a dielectric-dependent hybrid+SOC predicts that β-Al0.25In0.25Ga1.5O3/β-AlIn0.5Ga0.5O3 on β-Ga2O3(−201) has an electron barrier from the first layer into the second of 0.187 eV, a calculated first layer's gap of 5.051 eV and a calculated second layer's gap of 5.128 eV. r²SCAN+rVV10 predicts that SnSe(100) [Pnma]/ThSe₂(101) has a work of separation of 0.35 J/m², a shortest distance across of 2.73 Å and an interface dipole of -1.06 eV. r²SCAN+rVV10 gives P-6m2 MoP(10-11) on I4/mmm VNi3(112) a work of separation of 4.64 J/m², a shortest distance across of 2.28 Å and a contact potential of -0.82 eV. DFT-r2SCAN gives the amorphous Al₂O₃–crystalline Tc interface (remark: a learned potential made the glass) a work function of the parted electrode of 4.715 eV and a unrelaxed work of separation of 1.910 J/m². r²SCAN with HSE06 band edges predicts that ZrIr3 on Ga2AsP(001) (remark: this method failed its lab check) has an electron barrier of 0.67 eV and a hole barrier of 1.13 eV. r²SCAN+rVV10 with HSE06 band edges gives P6422 TaSi2(10-10) on Pa-3 RuTe2(110) (remark: this method failed a lab check: a barrier's change between two metals on one substrate) an electron barrier of -0.15 eV and a hole barrier of 0.85 eV. r²SCAN+rVV10 predicts that Cr(100)/cubic GaN(100) (remark: this method failed a lab check: work of separation) has a work of separation of 4.87 J/m². r²SCAN+rVV10 predicts that I41/amd LuVO4(100) on I-42d AgGaTe2(101) has a work of separation of 0.30 J/m², a shortest distance across of 1.97 Å and an interface dipole of -0.27 eV. r²SCAN+rVV10 predicts that Zr₉S₂(101)/tetragonal BaTiO₃(210) has a shortest distance across of 2.06 Å and an interface dipole of 0.40 eV. r²SCAN+rVV10 with HSE06 band edges predicts that monolayer h-BN supported on RhTe₂ has an electron barrier of 3.919 eV and a hole barrier of 1.702 eV. HSE06+SOC predicts that the Mg₀.₆₂₅Cd₀.₃₇₅Te/Mg₀.₁₈₇₅Cd₀.₈₁₂₅Te interface, (001) orientation, at the in-plane lattice constant of CdTe has an electron barrier from the first layer into the second of -0.392 eV, a hole barrier from the first layer into the second of -0.271 eV, a calculated first layer's gap of 2.219 eV and a calculated second layer's gap of 1.555 eV. r²SCAN+rVV10 gives Ir₂P(111)/HfSiO₄(100) a shortest distance across of 2.07 Å and an interface dipole of -0.12 eV. r²SCAN with HSE06 band edges predicts that LaB6 on ZnO(000-1) (remark: this method failed its lab check) has an electron barrier of 0.48 eV and a hole barrier of 2.02 eV. r²SCAN with HSE06 band edges predicts that the amorphous SiO₂–Be interface (remark: a learned potential made the glass; doubtful) has a hole barrier of 5.457 eV. r²SCAN+rVV10 predicts that AgGaS₂(101)/Ag₃AsS₄(010) has a work of separation of 0.44 J/m², a shortest distance across of 2.53 Å and an interface dipole of -0.15 eV. DFT-r2SCAN predicts that Cu2As on Ge(110) has an interface energy of 0.55 J/m².